First-principles data

BaSn₂Te₃(110) [Pmc2₁] (4.1 Å thick film) was studied in BEEF-vdW, where its ionization potential equals 4.84 eV.

Y₂S₂Se(100) [Immm] (12.0 Å thick film) was studied in PBEsol, where its ionization potential equals 4.85 eV.

Within HSE06, GaAl₂B₂N₅(010) [Imm2] (14.3 Å thick film) is found to have an ionization potential of 4.76 eV.

Within HSE06, InGa₄P₄As(010) [Cm] (5.9 Å thick film) is found to have an ionization potential of 5.73 eV.

Within PBEsol, ordered Cd₀.₄Zn₀.₆Se(112̄0) [R3m] (8.2 Å thick film) is found to have an ionization potential of 5.72 eV.

ordered AgTe₀.₅S₁.₅(010) [Cc] (17.0 Å thick film) was studied in HSE06, where its ionization potential equals 5.74 eV.

The (100) surface of MgZnO2 [Pmmn] (7.5 Å film) was studied in LDA, where its ionization potential equals 4.70 eV.

The (100) surface of In4GaP3As2 [Imm2] (6.2 Å film) was studied in PBEsol, where its ionization potential equals 5.16 eV.

Within LDA, the (010) surface of Na2HOBr [P21/m] (3.7 Å film) is found to have an ionization potential of 6.00 eV.

Within r2SCAN, YSiO(112̄0) [R3̄m] (7.5 Å thick film) is found to have an ionization potential of 3.65 eV.

Within HSE06, CaTaNO₂(100) [I4/mcm] (5.4 Å thick film) is found to have an ionization potential of 5.78 eV.

Within PBEsol+D3(BJ), KN₃(101̄0) [R3̄m] (10.7 Å thick film) is found to have an ionization potential of 3.88 eV.

The (101) surface of scheelite-type CaMoO4 [I41/a] (9.5 Å film) was studied in r2SCAN, where its ionization potential equals 6.39 eV.

Within HSE06, Cd₂ZnS₃(101̄0) [P6₃mc] (10.4 Å thick film) is found to have an ionization potential of 6.47 eV.

A freestanding sheet of NbSe₂Br₂ [C2/m] (1L nanosheet) was studied in HSE06+D3, where its ionization potential equals 5.92 eV.

The (11-20) surface of InAlPSb [R3m] (4.2 Å film) was studied in HSE06, where its ionization potential equals 5.75 eV.

Within HSE06, Cs₂CeCl₆(111) [Fm3̄m] (18.3 Å thick film) is found to have an ionization potential of 7.95 eV.

Within r2SCAN+rVV10, a freestanding sheet of PbSnTe₂ [Amm2] (1L nanosheet) (remark: doubtful) is found to have an ionization potential of 4.17 eV.

Within HSE06, Zr₅Se₄(001) [I4/m] (3.6 Å thick film) is found to have an ionization potential of 3.63 eV.

Al₂BPAs₂(112̄0) [P3m1] (5.6 Å thick film) was studied in LDA, where its ionization potential equals 4.93 eV.

Within WC, a freestanding sheet of VCdI₄ is found to have an ionization potential of 4.79 eV.

Within r2SCAN, CsLiTiF₆(112̄0) [P312] (10.6 Å thick film) is found to have an ionization potential of 7.01 eV.

Within PBEsol, the (100) surface of HfO2 [Pmn21] (5.1 Å film) is found to have an ionization potential of 4.93 eV.

Neutral In_Nb in a sheet of InNbO₃ (simulation box of 30 atoms) was studied in HSE06 (remark: doubtful), where its ionization potential equals 5.06 eV.

Within r2SCAN, a sheet of VOF2 [Imm2] (3 layers) is found to have an ionization potential of 7.27 eV.

Within optB86b-vdW, Cd₂HgTe₃(010) [Imm2] (20.7 Å thick film) is found to have an ionization potential of 5.14 eV.

The (11-20) surface of Hf2CN4 [P-3m1] (3.5 Å film) was studied in PBEsol, where its ionization potential equals 4.87 eV.

Within rVV10, SrSO₃(010) [P2₁/m] (10.5 Å thick film) is found to have an ionization potential of 5.94 eV.

Within HISS, CuBO₂(110) [I4̄2d] (12.2 Å thick film) is found to have an ionization potential of 6.40 eV.

Cs₂Rb₂OAt₂(100) [I4/mmm] (11.3 Å thick film) was studied in LDA, where its ionization potential equals 3.15 eV.

Within PBEsol, the (110) surface of Sr2P2O7 [C2/m] (11.4 Å film) is found to have an ionization potential of 5.62 eV.

Within HSE06+D3, a freestanding sheet of Mg₂Al₂Se₅ [P3̄m1] (2-layer stack) is found to have an ionization potential of 5.47 eV.